Simulation summary

Crystal	Symmetry	Case	Functional	Result
TiAs2O7	C2/c	(001) surface	r2SCAN+rVV10	surface energy 1.10 J/m²
Sn3AgHf5	P63/mcm	-	r2SCAN+rVV10	density 12.05 g/cm³; energy above competing phases 25 meV/atom; cohesive energy 5.62 eV/atom; states at Fermi level 0.61 per eV per atom
GdNa3I2Br4	C2	-	an estimate of Ce³⁺'s light (r2SCAN+U ΔSCF and a learned potential's force constants)	estimated Stokes shift of Ce³⁺ 0.08 eV; estimated width of each of Ce³⁺'s two emission bands at 300 K 112 meV
ZrHf5C4	C2/m	(0 0 1) face	DFT-r2SCAN	work function 3.26 eV